DFT results

Task: estimate the DFT (LDA) result for a 2D form of Zr2Se3S3 (biaxially strained in plane by -1%).
Answer: E_strain 1.956 meV/atom and mean in-plane stress (σ_xx + σ_yy)/2 (negative in compression) -1.262 N/m

Q: What does DFT-PBE give for a sheet of MoVS4?
A: The electronic density of states near the Fermi level (within about 0.2 eV) is 0.526 states/eV per atom.

Q: What does PBEsol+D3(BJ) give for 4H-ZnS (space group P6_3mc) (remark: doubtful: it includes the strain energy of another functional's geometry)?
A: The formation energy from the elements is -0.8 eV/atom.
Measurements on ZnS (F-43m) find a formation enthalpy of -205.98 kJ/mol (298 K, more stable of two crystalline forms).

Task: estimate the DFT-PBEsol result for tetragonal Ca2TeSe (space group P4mm) (P4mm site ordering, fraction of unlike pairs = 50%).
Answer: density 4.194 g/cm3, mean nearest-neighbour distance 2.990 Å, unit-cell parameter a 4.319 Å and unit-cell edge length c 24.35 Å

Task: estimate the HSE06@PBE result for SnPbSi2O8 (space group Pmmm).
Answer: calculated direct band gap 1.799 eV

Q: What does SevenNet-0 (machine-learned potential) give for monoclinic GaAlAsSb (space group Pm)?
A: The Hill-averaged shear modulus G_H is 19.68 GPa and the isotropic Young's modulus in the Voigt–Reuss–Hill (VRH) scheme is 52.07 GPa.

Q: What does DFT-PBE give for tetragonal LaTaO4 (space group P-4m2)?
A: The calculated energy gap is 2.0 eV.

Task: estimate the DFT-PBEsol result for CaZn2P2 (space group P-3m1) (+1.5% biaxial strain in the (11-20) plane) (remark: doubtful).
Answer: average high-frequency dielectric constant 11.39 and long-wavelength index of refraction (isotropic average) 3.375